Simulation summary

the vanadium ruthenium phosphide VRuP (Pnma, #62) (no spin) was studied in DFT-r2SCAN, where its formation energy per atom equals -0.75 eV atom⁻¹.
Within r²SCAN+rVV10, the bismuth chromium oxide Bi6Cr2O15 (Ccc2, #37) is found to have a formation energy per atom of -1.60 eV atom⁻¹.
Within r²SCAN+rVV10, Lu4AlN3 (P63/mmc) is found to have a formation energy per atom of -1.67 eV atom⁻¹.
intermetallic NbMo (Cmmm, #65) was studied in DFT-r2SCAN, where its formation energy per atom equals -0.08 eV atom⁻¹.
Zn2SeS (P-4m2, #115) was studied in r²SCAN+D4, where its formation energy per atom equals -0.91 eV atom⁻¹.
Within r²SCAN+U, ilmenite-type NiMnO3 is found to have a formation energy per atom of -1.66 eV atom⁻¹.
Within DFT-r2SCAN, Zr5RuSb3 (P63/mcm) is found to have a formation energy per atom of -0.72 eV atom⁻¹.
OsS2 (Pnnm) was studied in DFT-r2SCAN, where its formation energy per atom equals -0.47 eV atom⁻¹. In the lab, OsS2 (Pa-3) shows a formation enthalpy of -35 kcal/mol (298 K).
Within r²SCAN+rVV10, potassium tritelluride (K2Te3) (Pnma, #62) is found to have a formation energy per atom of -0.86 eV atom⁻¹.
TiNiAs2 (Pnma) was studied in DFT-r2SCAN, where its formation energy per atom equals -0.65 eV atom⁻¹.
the potassium vanadium oxide KV4O8 (I4/m, #87) was studied in DFT-r2SCAN, where its formation energy per atom equals -2.62 eV atom⁻¹.
the copper gallium selenide CuGa5Se8 (P-42m, #111) was studied in r²SCAN+rVV10, where its formation energy per atom equals -0.66 eV atom⁻¹.